Calculated properties

In experiments on K2Si4O9 (phase not stated), the density is 2.335 g/cm³.
Task: estimate the r2SCAN meta-GGA result for K₂Si₄O₉ (P6₃/m, no. 176).
Answer: E_above_hull 0.0 meV atom⁻¹, cohesive energy 5.92 eV/atom and crystal density 3.08 g cm⁻³

Q: What does HSE06 hybrid DFT give for K₂NaFeF₆ (Fm3̄m, no. 225)?
A: The ε∞ is 2.06, the refr. index is 1.44, the optical birefringence is 0.000, the reflectance in the transparent region below the gap is 0.032 and the electronic polarizability is 8.88 Å³ per formula unit.

Q: What does r2SCAN meta-GGA give for pyrite-type ZnSe₂ (Pa3̄, no. 205)?
A: The main Raman peak position is 271 1/cm, the percentage contribution of the strongest mode to the total integrated Raman intensity is 54, the differential Raman cross section per unit volume of the strongest line is 12000 ×10⁻⁹ per cm per sr, the Raman scattering efficiency dS/dΩ summed over all modes is 22000 ×10⁻⁹ per cm per sr and the average electronic dielectric constant is 10.22.

Q: What does r2SCAN+SOC give for AgCuS (Cmcm, no. 63) (remark: The undoped crystal's own electrons and holes change the coefficient by 10 μV/K or more up to 10¹⁹ per cm³ at 600 K and up to 10²⁰ at 900 K, and the second set's often at heavier doping and lower temperature too. Those values, of which some even have their sign reversed, hang on the gap, and on giving electrons and holes the same relaxation time. r2SCAN usually makes a gap too narrow. HSE06 gives these bands a gap of 1.04 eV)?
A: The equilibrium electron-hole pair density of the undoped crystal at 300 K is 8.9e+15 per cm³, the equilibrium electron-hole pair density of the undoped crystal at 600 K is 1.5e+18 per cm³ and the equilibrium electron-hole pair density of the undoped crystal at 900 K is 1.1e+19 per cm³.

Task: estimate the HSE06+SOC result for positive charge carriers (holes) in Sr₂PdTiO₆ (I4/m, no. 87).
Answer: (S²σ/τ)_max at T = 300 K 25 ×10¹⁰ W/(m K² s), (S²σ/τ)_max at T = 600 K 53 ×10¹⁰ W/(m K² s) and (S²σ/τ)_max at T = 900 K 68 ×10¹⁰ W/(m K² s)

Q: What does r2SCAN meta-GGA give for Pb₃O₄ (P4₂/mbc, no. 135) (calculated at 300 K)?
A: The intragrain lattice thermal conductivity along a for a grain size of 100 nm is 1.0 W/mK, the κL ∥ b (within one 100 nm grain) is 1.0 W/mK and the c-axis lattice thermal conductivity of a single 100 nm grain is 1.9 W/mK.

Task: estimate the r2SCAN+U+rVV10 result for rokühnite (FeCl₂·2H₂O) (remark: has imaginary modes; without LO-TO splitting).
Answer: highest optical phonon frequency at Γ 3554 1/cm

Q: What does r2SCAN+U give for LaCo₃Cr₄O₁₂ (Im3̄, no. 204)?
A: The maximum phonon frequency is 676 1/cm, the highest Γ-point LO phonon wavenumber is 658 1/cm, the average phonon frequency ⟨ω⟩ is 394 1/cm, the Debye characteristic temperature from the first moment of the phonon spectrum is 755 K, the widest phononic band gap is 24 1/cm and the energy of zero-point lattice vibrations is 73.2 meV atom⁻¹.

Q: What does r2SCAN meta-GGA give for BaNbO₂N (P4mm, no. 99) (remark: signs depend on the cell's orientation)?
A: The SHG coefficient d31 is 15.2 pm/V and the SHG coefficient d33 is 13.6 pm/V.

Q: What does r2SCAN and HSE06 give for Dy₂CuGe₄O₁₂ (P1̄, no. 2)?
A: The ν of the strongest IR band is 759 1/cm, the integrated IR intensity (strongest peak) is 2070 km/mol, the infrared intensity sum is 12093 km/mol and the frequency of the highest polar LO mode is 905 1/cm.

Q: What does r2SCAN and r2SCAN+rVV10 give for BaTe₃ (P4̄2₁m, no. 113) (remark: signs depend on the cell's orientation)?
A: The electronic contribution to the Pockels coefficient r63 is 1.85 pm/V and the electronic contribution to the Pockels coefficient r41 is 1.55 pm/V.

Task: estimate the r2SCAN meta-GGA result for YZn₃Si (I4mm, no. 107).
Answer: Drude plasma energy 4.2 eV, rms Fermi velocity 0.80 ×10⁶ m/s, Allen–Dynes logarithmically averaged phonon energy 16 meV, ħω̄_2 21 meV, product λ⟨ω²⟩ of electron-phonon coupling strength and mean-square phonon energy 86 meV² and energy below which phonons contribute 50% of the EPC constant λ 15 meV